DFT results

Crystal; Space group; Case; Method; Remark; Result
HfMoN2; P-6m2; (11-20) face, 8.8 Å film; r²SCAN; -; workfunction 4.1 eV
VGe2; P6222; (0001) face, 6.6 Å film; PBEsol; -; workfunction 4.3 eV
AuCuSn2; P-3m1; (10-10) surface, 3.7 Å film; WC; -; DOS near EF (about ±0.2 eV) 0.567 states/eV per atom
TaNbMo2Co8; P3m1; -; PBEsol; -; "length of lattice vector a 4.654 Å; lattice constant c 7.613 Å"
ZrNBr; -; P substituting for N in a sheet, 1 in 8; LDA; -; ΔE_sub 3.6 eV
GaBP2; R3m; neutral P vacancy defect (VP) (next to 3 B and 1 Ga), 28-atom cell, from the pure elements; PBEsol+D3; doubtful: it includes the strain energy of another functional's geometry; E_form 3.4 eV
BiNbTe4; Imma; (110) face, 8.5 Å film; HSE06; -; calculated bandgap 0.0 eV
SiGe; Cm; As substituting for Ge (site 3 of 6), 1 in 18; optB86b-vdW; doubtful: it includes the strain energy of another functional's geometry; ΔE_sub 0.3 eV